1. Rb2AgCoCl6 (space group P-3m1), (10-10) surface, 17.8 Å film: HSE06 hybrid DFT surface energy γ 0.1 J m⁻²
2. (110)-oriented Nb1 Rh1 Ru1 Sc1 surface (space group No. 216), slab thickness = 6.7 Å: DFT-LDA (remark: doubtful: it includes the strain energy of another functional's geometry) surface energy γ 2.3 J m⁻²
3. (110)-oriented Mg1 Ni2 Ta1 surface (space group No. 123), slab thickness = 4.3 Å: r2SCAN+rVV10 surface energy γ 1.9 J m⁻²
4. (001)-oriented P2 Ru4 Y1 surface (space group No. 136), slab thickness = 7.5 Å: DFT (PBEsol) surface energy γ 2.5 J m⁻²